XeF2(ads) on β-Si3N4(0001), surface termination 6.0 OH/nm² + 6.0 NH/nm², non-dissociative adsorption, θ = 0.67 nm⁻²
functional: rev-vdW-DF2//r2SCAN+rVV10
remark: not checked against measurements; the surface is metastable, as it has a lower form; at best metastable, as a reacted form is lower in r2SCAN+rVV10
binding energy to the surface (negative if bound): -0.38 eV

atomic Cl adsorbed on Si(100)-(2×1), with one H on each dimer atom, coverage 0.85 per nm²
functional: rev-vdW-DF2//r2SCAN+rVV10
remark: not checked against measurements; a bond of the surface opens
binding energy to the surface (negative if bound): -2.01 eV
adsorption energy per half Cl2 molecule consumed, free Cl2 as reference: -0.60 eV

Ti(OMe)4 adsorbed on hydroxylated anatase TiO2(001), with 4.7 terminal OH per nm², coverage 0.78 per nm², intact
functional: RPBE-D3//r2SCAN+rVV10
remark: not checked against measurements; the real surface's reconstruction is left out; counts from the monomer, though the vapour can be largely dimers
binding energy to the surface (negative if bound): -1.53 eV

(2,4-dimethylpentadienyl)(ethylcyclopentadienyl)ruthenium adsorbed on amorphous SiO2 with 4.1 Si-CH3 per nm², non-dissociative adsorption, θ = 0.69 nm⁻²
functional: rev-vdW-DF2//r2SCAN+rVV10
remark: not checked against measurements; one small patch, and a learned potential made the glass
binding energy to the surface (negative if bound): -0.63 eV

CO adsorbed on Sc/Si-terminated ScSi(010) (axes c < a < b)
functional: rev-vdW-DF2
remark: this method missed its lab check; the program warned about an electronic state
ΔE_ads (negative for stable adsorption): -1.67 eV
energy of formation from CH4(g), H2O(g) and H2(g): 1.08 eV

Ru(chd)(CO)3 adsorbed on Ru(0001) precovered with 7.5 CO per nm², 1.59 nm² cell, chd: 1,3-cyclohexadiene
functional: RPBE//rev-vdW-DF2
remark: the same calculation in rev-vdW-DF2 missed its lab check on clean surfaces
ΔE_ads (negative for stable adsorption): 0.58 eV
change in E_ads with respect to the pristine surface (positive = less strongly bound): 1.77 eV

CH2CHOH adsorbed on the Ir(111) surface
functional: RPBE//rev-vdW-DF2
remark: the same calculation in rev-vdW-DF2 missed its lab check
ΔE_ads (negative for stable adsorption): -0.44 eV
energy of formation from CH4(g), H2O(g) and H2(g): 2.72 eV

NH3 adsorbed on the hydroxylated monoclinic ZrO2 (001) surface (7.5 bridging OH/nm²), non-dissociative adsorption, θ = 0.93 nm⁻²
functional: r2SCAN+rVV10
remark: not checked against measurements
binding energy to the surface (negative if bound): -1.11 eV

NH3 adsorbed on hydroxylated α-Al2O3(0001), with 5.1 terminal OH and 5.1 bridging OH per nm², coverage 0.73 per nm², intact
functional: ωB97M-V//r2SCAN+rVV10
remark: not checked against measurements; at best metastable, as a reacted form is lower in r2SCAN+rVV10; a bond of the surface opens
binding energy to the surface (negative if bound): -1.11 eV

AlMe2Cl adsorbed on GaN(0001), with NH2 on three in four of the top Ga atoms and NH3 on the rest, non-dissociative adsorption, θ = 0.95 nm⁻²
functional: RPA@PBEsol//r2SCAN+rVV10
remark: not checked against measurements; the slab has an unscreened polarization field; counts from the monomer, though the vapour can be largely dimers
binding energy to the surface (negative if bound): -1.12 eV

adsorbed F atom on C-precovered Mo(110), C precoverage 7.1 × 10¹⁴ cm⁻², 1.12 nm² of surface per periodic cell
functional: optB88-vdW//rev-vdW-DF2
remark: the same calculation in rev-vdW-DF2 missed its lab check on clean surfaces; the surface itself rearranges; the layer has a lower arrangement that the search missed; the search may have missed a lower arrangement of the layer; may include a further rebuilding of the surface
ΔE_ads (negative for stable adsorption): -5.60 eV
change in E_ads with respect to the pristine surface (positive = less strongly bound): -0.42 eV

SiCl3I adsorbed on the Si-terminated TaSi2(10-12) surface
functional: r2SCAN+rVV10//rev-vdW-DF2
remark: the same calculation in rev-vdW-DF2 missed its lab check
ΔE_ads (negative for stable adsorption): -0.50 eV
formation energy relative to HCl(g), SiH4(g), HI(g) and H2(g): -3.64 eV

SOCl2 adsorbed on Si0.5Ge0.5(100)-(2×1), with one H on each dimer atom, coverage 0.82 per nm², intact
functional: HSE06-D3//r2SCAN+rVV10
remark: not checked against measurements; one random arrangement of the alloy; at best metastable, as a reacted form is lower in r2SCAN+rVV10
binding energy to the surface (negative if bound): -0.45 eV

NEt3 adsorbed on TiN(111), with a full layer of O in the places of the next N, non-dissociative adsorption, θ = 1.08 nm⁻²
functional: vdW-DF2
remark: not checked against measurements; an idealized termination; a bond of the surface opens
binding energy to the surface (negative if bound): -1.65 eV

ZrCp(NMe2)3 adsorbed on θ-TaN(0001), with a full layer of NH in the places of the next N, non-dissociative adsorption, θ = 1.12 nm⁻²
functional: rev-vdW-DF2
remark: not checked against measurements; an idealized termination
binding energy to the surface (negative if bound): -0.83 eV

SiCl4 adsorbed on the Si-terminated CoSi2(111) surface
functional: RPBE//rev-vdW-DF2
remark: the same calculation in rev-vdW-DF2 missed its lab check
ΔE_ads (negative for stable adsorption): 0.22 eV
energy of formation from HCl(g), SiH4(g) and H2(g): -2.53 eV

Al(C2H5)2(MeCp) adsorbed on Al/Sc-terminated Al3Sc(111)
functional: rev-vdW-DF2
remark: this method missed its lab check
ΔE_ads (negative for stable adsorption): -1.67 eV
reaction energy of formation from solid aluminum, gaseous CH4 and gaseous H2: 7.49 eV

AlMe2(OiPr) adsorbed on bare InP(110), non-dissociative adsorption, θ = 0.68 nm⁻²
functional: ωB97M-V//r2SCAN+rVV10
remark: the same calculation in r2SCAN+rVV10 missed its lab check; counts from the monomer, though the vapour can be largely dimers
binding energy to the surface (negative if bound): -1.99 eV

BuSH adsorbed on bare W(110), non-dissociative adsorption, θ = 0.88 nm⁻²
functional: rev-vdW-DF2
remark: the same calculation in r2SCAN+rVV10 missed its lab check; at best metastable, as a reacted form is lower in r2SCAN+rVV10
binding energy to the surface (negative if bound): -1.88 eV

SiBr2 adsorbed on Si-terminated C54-TiSi2(111) precovered with 17.6 Si per nm², 1.36 nm² cell
functional: r2SCAN+rVV10//rev-vdW-DF2
remark: the same calculation in rev-vdW-DF2 missed its lab check on clean surfaces; the surface itself rearranges; the layer rearranges into a lower form than its reference; the layer has a lower arrangement that the search missed; the search may have missed a lower arrangement of the layer
ΔE_ads (negative for stable adsorption): -3.17 eV

benzotriazole adsorbed on fluorinated monoclinic HfO2(-111), with 18.3 F per nm², non-dissociative adsorption, θ = 0.76 nm⁻²
functional: HSE06-D3//r2SCAN+rVV10
remark: not checked against measurements; the surface is metastable, as it has a lower form; a bond of the surface opens
binding energy to the surface (negative if bound): -1.70 eV

atomic N adsorbed on bare bixbyite Y2O3(111), at an adsorbate coverage of 0.52 per square nanometre
functional: ωB97M-V//r2SCAN+rVV10
remark: not checked against measurements
binding energy to the surface (negative if bound): -1.83 eV
adsorption energy per half N2 molecule consumed, free N2 as reference: 3.18 eV

NH3 on C(100)-(2×1):H with one H per dimer carbon, non-dissociative adsorption, θ = 0.99 nm⁻²
functional: CCSD(T)-corrected RPA+rSE//r2SCAN+rVV10
remark: not checked against measurements
binding energy to the surface (negative if bound): -0.12 eV

cyclo[CH2CH2CH2CH2CH2](ads) on RhAl(110), Al/Rh-terminated
functional: optB88-vdW//rev-vdW-DF2
remark: the same calculation in rev-vdW-DF2 missed its lab check
ΔE_ads (negative for stable adsorption): -0.64 eV
formation energy ΔEf with respect to gaseous CH4 and H2: 2.84 eV